Simulation summary

wurtzite AlN containing 8.33 at.% scandium relative to total cations, (0001) film, biaxial strain ε = -3%, one quasi-random cation arrangement in an Al44Sc4N48 cell / DFT (PBEsol) (remark: the same calculation in HSE06 missed its lab check) / calculated band-gap energy (counting any defect levels) 4.32 eV
tetragonal P42/nmc ZrO2 with Si substituting 6.25% of the cations, epitaxial constraint: polar phase (001), biaxial strain -3%, orientation of lowest energy for this phase, 1 SQS, Zr30Si2O64 / r²SCAN+rVV10 (remark: not checked against measurements; the tetragonal cell is distorted, and is tetragonal only on average) / calculated band-gap energy (counting any defect levels) 4.55 eV
wurtzite Al0.75Sc0.25N with Y on 16.7% of the cation sites, stress-free, one quasi-random Al28Sc12Y8N48 cell / DFT-LDA (remark: the same calculation in HSE06 missed its lab check) / calculated band-gap energy (counting any defect levels) 2.84 eV
polar orthorhombic (Pca21) Hf0.5Zr0.5O2 with Pb on 6.25% of the cation sites and compensating vacancies on 3.12% of the O sites, stress-free, one quasi-random Hf15Zr15Pb2O62 cell / DFT-LDA (remark: not checked against measurements) / calculated band-gap energy (counting any defect levels) 2.80 eV
wurtzite AlN containing 33.3 at.% gallium relative to total cations, stress-free, Al32Ga16N48 SQS supercell, one configuration / HSE06 hybrid DFT (remark: this method missed its lab check) / calculated band-gap energy (counting any defect levels) 4.73 eV
polar orthorhombic (Pca21) ZrO2 with Gd on 6.25% of the cation sites and compensating vacancies on 1.56% of the O sites, (001) film at +2% biaxial strain, one quasi-random Zr30Gd2O63 cell, uniform polarization reversal with the polar and spacer layers swapping roles / HSE06 on r²SCAN+rVV10 geometries (remark: 4f levels left out) / calculated band-gap energy (at the transition state) 5.20 eV
polar o-ZrO2 with 12.5% of the cations replaced by Ce, (111) film, biaxial strain ε = -2%, one quasi-random cation arrangement in a Zr28Ce4O64 cell / HSE06 on r²SCAN+rVV10 geometries (remark: not checked against measurements) / calculated band-gap energy (counting any defect levels) 3.97 eV
wurtzite AlN with Ga on 50% of the cation sites, stress-free, one quasi-random Al24Ga24N48 cell / HSE06 hybrid DFT (remark: this method missed its lab check) / calculated band-gap energy (counting any defect levels) 4.33 eV
polar o-ZrO2 with 6.25% of the cations replaced by Ce, epitaxial constraint: polar phase (111), biaxial strain +2%, orientation of lowest energy for this phase, 1 SQS, Zr30Ce2O64 / HSE06 on r²SCAN+rVV10 geometries (remark: not checked against measurements) / calculated band-gap energy (counting any defect levels) 3.90 eV
antipolar orthorhombic (Pbca) ZrO2 with In on 6.25% of the cation sites and Ta on 6.25% of the cation sites, stress-free, one quasi-random Zr28In2Ta2O64 cell / HSE06 on r²SCAN+rVV10 geometries (remark: not checked against measurements) / calculated band-gap energy (counting any defect levels) 5.26 eV
PbSnO3 with the defect pyrochlore structure, stress-free, space group Ima2 / HSE06 on r²SCAN+rVV10 geometries (remark: not checked against measurements; the defect-pyrochlore cell's phonons weren't tested) / calculated band-gap energy 3.04 eV
antipolar orthorhombic (Pbca) Hf0.5Zr0.5O2 with Ca on 6.25% of the cation sites and W on 6.25% of the cation sites, stress-free, one quasi-random Hf14Zr14Ca2W2O64 cell / DFT-LDA (remark: not checked against measurements) / calculated band-gap energy (counting any defect levels) 2.52 eV
GaN in the flat-layer P6_3/mmc-type hexagonal structure (planarity imposed), 33.3% of cation sites occupied by Sc, lattice-matched in plane to wurtzite (0001), biaxially strained by +2%, one SQS supercell (Ga32Sc16N48) / r²SCAN+rVV10 (remark: the same calculation in HSE06 missed its lab check) / calculated band-gap energy (counting any defect levels) 2.28 eV
wurtzite AlN containing 16.7 at.% boron relative to total cations, stress-free, Al40B8N48 SQS supercell, one configuration / HSE06 hybrid DFT (remark: this method missed its lab check) / calculated band-gap energy (counting any defect levels) 5.75 eV
Al/V co-doped tetragonal HfO2 (P42/nmc) with 3.12% Al and 3.12% V on the cation sites, stress-free, Hf30AlVO64 SQS supercell, one configuration / DFT-LDA (remark: not checked against measurements; the tetragonal cell is distorted, and is tetragonal only on average) / calculated band-gap energy (counting any defect levels) 2.21 eV
rhombohedral-stacked bilayer BN (Ab Bc from bottom to top), biaxial strain of -2%, stacking sequence read from the bottom up, capital letters denote anions / HSE06 on r²SCAN+rVV10 geometries (remark: not checked against measurements; the conduction edge is a shallow state that may depend on the vacuum's width) / calculated band-gap energy 5.69 eV
ZrO2:Sr (Pca2₁, 3.12% cation-site substitution, 1.56% of O sites vacant for charge balance), (001) film, biaxial strain ε = +2%, one quasi-random cation arrangement in a Zr31SrO63 cell / DFT (PBEsol) (remark: not checked against measurements) / calculated band-gap energy (counting any defect levels) 3.46 eV
180° domain boundary on (31-40) in wurtzite ZnO, IDB* inversion domain boundary, kinks every 3½ unit cells, wall step by motion of these kinks, biaxial strain of -4% normal to the c axis / HSE06 on r²SCAN+rVV10 geometries (remark: not checked against measurements; small changes of the gap are unreliable) / calculated band-gap energy (of a single domain, on the supercell's k-mesh) 2.48 eV / calculated band-gap energy (with the walls, on the supercell's k-mesh) 2.49 eV / VBM position relative to the single-domain VBM 0.04 eV / CBM shift with respect to the single domain 0.06 eV
monoclinic ZrO2 of space group P21/c doped with Gd (6.25% of cation sites) and Ga (6.25% of cation sites), compensated by vacancies on 3.12% of O sites, stress-free, Zr28Gd2Ga2O62 SQS supercell, one configuration / r²SCAN+rVV10 (remark: not checked against measurements; 4f levels left out) / calculated band-gap energy (counting any defect levels) 4.22 eV
HfO2:Al (Pca2₁, 6.25% cation-site substitution, 1.56% of O sites vacant for charge balance), (111) thin film, in-plane biaxial strain +1%, one Hf30Al2O63 quasirandom supercell, homogeneous ferroelectric switching with the path passing through the tetragonal polymorph / HSE06 on r²SCAN+rVV10 geometries (remark: the tetragonal structure is distorted) / calculated band-gap energy (at the transition state) 5.51 eV
monolayer GeSe in the SnS structure, ε_biaxial = +2%, optimised from a polar initial guess / HSE06 on r²SCAN+rVV10 geometries (remark: not checked against measurements) / calculated band-gap energy 2.21 eV
Hf0.5Zr0.5O2:Sc (Pca2₁, 6.25% cation-site substitution, 1.56% of O sites vacant for charge balance), (001) epitaxial film, biaxial strain of -1%, alloy modelled by one Hf15Zr15Sc2O63 SQS, spatially uniform switching by oxygen transit through the metal planes, via Pbcm / HSE06 on r²SCAN+rVV10 geometries / calculated band-gap energy (at the transition state) 4.90 eV
anatase TiO2 co-doped with 4 Ga and 4 Ta on Ti sites per 8 formula units, space group P2/c, lowest-energy configuration sampled, fully relaxed at zero pressure / r²SCAN+rVV10 (remark: not checked against measurements) / calculated band-gap energy 4.04 eV
wurtzite ZnO containing 25 at.% cadmium relative to total cations, (0001) film, biaxial strain ε = +1%, one quasi-random cation arrangement in a Zn36Cd12O48 cell / HSE06 on r²SCAN+rVV10 geometries (remark: this method missed its lab check) / calculated band-gap energy (counting any defect levels) 2.02 eV
tetragonal (P42/nmc) ZrO2 with Ce on 6.25% of the cation sites, stress-free, one quasi-random Zr30Ce2O64 cell / HSE06 hybrid DFT (remark: not checked against measurements) / calculated band-gap energy (counting any defect levels) 4.39 eV
rock salt GaN with In on 25% of the cation sites, stress-free, one quasi-random Ga36In12N48 cell / DFT-LDA (remark: the same calculation in HSE06 missed its lab check) / calculated band-gap energy (counting any defect levels) 1.30 eV
50% Zr-substituted polar orthorhombic HfO2 (Pca21) with layer-by-layer dopant filling of adjacent cation planes normal to a, stress-free conditions, Hf16Zr16O64 computational cell, concerted polarization reversal of the whole cell via the tetragonal state / HSE06 on r²SCAN+rVV10 geometries / calculated band-gap energy (at the transition state) 5.94 eV
layered hexagonal (held flat) GaN with Sc on 50% of the cation sites, clamped to the wurtzite phase's (0001) plane at +3% biaxial strain, one quasi-random Ga24Sc24N48 cell / r²SCAN+rVV10 (remark: the same calculation in HSE06 missed its lab check) / calculated band-gap energy (counting any defect levels) 1.73 eV
P21/c-phase ZrO2 with 6.25% of the cation sites taken by Sc and 3.12% of the anion sites taken by F, stress-free, Zr30Sc2O62F2 SQS supercell, one configuration / HSE06 on r²SCAN+rVV10 geometries (remark: not checked against measurements) / calculated band-gap energy (counting any defect levels) 5.28 eV
(010) 180° domain wall in orthorhombic Pca21 Hf0.5Zr0.5O2, with the tetragonal pattern reversed and the polar layers in register, which is locally Pbca, cations ordered in planes that alternate along c / r²SCAN+rVV10 (remark: not checked against measurements) / calculated band-gap energy (of a single domain, on the supercell's k-mesh) 4.51 eV / calculated band-gap energy (with the walls, on the supercell's k-mesh) 4.46 eV / VBM position relative to the single-domain VBM -0.01 eV / CBM shift with respect to the single domain -0.06 eV
rutile-structured TiO2, (001) film at 50% of the full misfit strain on RhO2, space group P42/mnm / DD-PBE0 on r²SCAN+rVV10 geometries (remark: not checked against measurements) / calculated band-gap energy 3.01 eV
wurtzite AlN with Ca on 16.7% of the cation sites and Hf on 16.7% of the cation sites, (0001) film at -1% biaxial strain, one quasi-random Al32Ca8Hf8N48 cell / DFT (PBEsol) (remark: the same calculation in HSE06 missed its lab check) / calculated band-gap energy (counting any defect levels) 1.81 eV